| formula | space group | functional | result |
|---|---|---|---|
| Th2ScNi2 | P4/mbm | DFT (r2SCAN) | mean atomic volume 21.5 Å³ per atom |
| barium gadolinium zinc oxide (Ba5Gd8Zn4O21) | I4/m, tetragonal | DFT (r2SCAN) | electron effective mass in the ab plane 8.0 m_0; electron effective mass along [001] 1.3 m_0 |
| C7H5Br2NS | P21/c, monoclinic | r²SCAN+rVV10 | E_f 0.05 eV atom⁻¹ |
| potassium thallium actinium oxide (K2TlAcO4) | P2/m, monoclinic | hybrid DFT (HSE06) | calculated energy gap 1.99 eV |
| Ba-Mg-Sn compound BaMg6Sn6 | Immm, orthorhombic | DFT (r2SCAN) | Ba 5d contribution to N(E_F) in states per eV per Ba atom 0.51; Sn 5s contribution to N(E_F) in states per eV per Sn atom 0.054; Sn 5p contribution to N(E_F) in states per eV per Sn atom 0.69 |
| TcTl2Cl4F2 | C2/m, monoclinic | r²SCAN+rVV10 | m_e* 3.20 m_0 |
| AlSc4N2S | P-6m2, hexagonal | DFT (r2SCAN) | magnitude of e²qQ/h at the N site 0.115 MHz; highest nuclear quadrupole resonance frequency of nitrogen 0.086 MHz; V_zz at the S nucleus 3.60 ×10²¹ V/m²; (V_xx − V_yy)/V_zz at the S site 0.00; magnitude of e²qQ/h at the S site 6.04 MHz; highest nuclear quadrupole resonance frequency of sulfur 3.02 MHz |
| sodium copper cadmium fluoride (NaCuCd2F8) | Cmmm, orthorhombic | hybrid DFT (HSE06) | calculated direct gap E_g^dir 3.26 eV |